[HISS] O-site F dopant in a-InGaZnO₄, averaged over sites, Fermi level at E_C, chemical potentials from ½F₂ and ½O₂ (remark: a learned potential made the glass; not checked against measurements; some sites trap no further electrons; some of its traps are shallow in r2SCAN, and may ionise in a larger cell): charged-state formation energy (q = -1) = 0.59 eV
[optB88-vdW//rev-vdW-DF2] CH3CH2CH2CH2 adsorbed on Ru(0001) (remark: the same calculation in rev-vdW-DF2 missed its lab check): ΔE_f [CH₄(g)/H₂(g) reference] = 1.85 eV
[rev-vdW-DF2] Mo(PF3)5 adsorbed on Mo(110) precovered with 4.6 N per nm², 1.75 nm² cell (remark: this method missed its lab check on clean surfaces; the layer rearranges into a higher form than its reference, and a lower one may exist; an adsorbed state may be short-lived; the search may have missed a lower arrangement of the layer): formation energy relative to Mo(s), HF(g), PH₃(g) and H₂(g) = -11.08 eV
[RPBE//rev-vdW-DF2] CF₃C(O)₂CHC(CF₃)O/Ir(211) adsorption system (remark: the same calculation in rev-vdW-DF2 missed its lab check): formation energy relative to H₂O(g), CH₄(g), HF(g) and H₂(g) = 12.00 eV
[optB88-vdW//rev-vdW-DF2] incoming C atom adsorbed on Rh(111) with 4.0 C per nm² already on the surface, A = 1.01 nm² (remark: the same calculation in rev-vdW-DF2 missed its lab check on clean surfaces): ΔE_f [CH₄(g)/H₂(g) reference] = 2.08 eV, adsorption energy difference from the bare surface (positive if weaker) = 0.61 eV